Calculated properties

Q: What does r2SCAN meta-GGA give for cubic SrTiO3 (Pm-3m) with a 3.7% Ce fraction on the Ti sublattice (6.2×10²⁰ cm⁻³) (periodic array of neutral dopants, at the undoped r2SCAN lattice, no spin-orbit coupling) (remark: not checked against measurements; forms that distort the whole host were lower)?
A: The mean energy of the Ce f level in the conduction band (above the valence band edge) is 3.37 eV, the bottom of the Ce f level in the conduction band (above the valence band edge) is 2.91 eV, the top of the Ce f level in the conduction band (above the valence band edge) is 3.95 eV, the filling of the Ce f level in the conduction band is 0.0 % and the share on Ce of the Ce f level in the conduction band is 57 %.

Q: What does LAK on r2SCAN geometries give for anatase TiO2 (I41/amd) containing 9.1×10²⁰ cm⁻³ substitutional Ce on Ti sites (3.12% site fraction) (periodic array of neutral dopants, at the undoped r2SCAN lattice, no spin-orbit coupling) (remark: not checked against measurements)?
A: The mean energy of the Ce f level in the conduction band (above the valence band edge) is 3.25 eV, the bottom of the Ce f level in the conduction band (above the valence band edge) is 2.92 eV, the top of the Ce f level in the conduction band (above the valence band edge) is 3.52 eV, the filling of the Ce f level in the conduction band is 0.0 % and the share on Ce of the Ce f level in the conduction band is 75 %.

Task: estimate the LAK on r2SCAN geometries result for Zn2SnO4 (P4122) doped with 3.1×10^21 cm^-3 Ce on Sn sites (25% substitution) (periodic array of neutral dopants, at the undoped r2SCAN lattice, no spin-orbit coupling) (remark: not checked against measurements).
Answer: mean energy of the Ce f level in the conduction band (above the valence band edge) 2.95 eV, bottom of the Ce f level in the conduction band (above the valence band edge) 2.70 eV, top of the Ce f level in the conduction band (above the valence band edge) 3.56 eV, filling of the Ce f level in the conduction band 0.0 % and share on Ce of the Ce f level in the conduction band 93 %